Calculated properties

diamond cubic Si (space group #227), (C(i) + Sn(Si)) complex, charge -1, Cs symmetry, local vibrational mode: the 2nd highest of 4 found about its light atoms
functional: HSE06 at r2SCAN's lattice
remark: the defect has a further local mode, which wasn't calculated
harmonic wavenumber (64-site cell, one k-point): 873 cm-1

fluorinated (-111) facet of m-HfO2 carrying 18.3 F per nm², recoil ejection of F from the surface, 50° off-normal (outward) kick at a random open azimuth on the outermost F atom, surface bond count 1 (F-Hf), 1.31 nm² surface cell at 0 K
functional: r2SCAN molecular dynamics
remark: not checked against measurements
outward kinetic energy left to the F once it has escaped (estimated after a recoil of 11.14 eV): 0.20 eV
outward kinetic energy left to the F once it has escaped (estimated after a recoil of 13.14 eV): 0.89 eV
outward kinetic energy left to the F once it has escaped (estimated after a recoil of 16.05 eV): 2.04 eV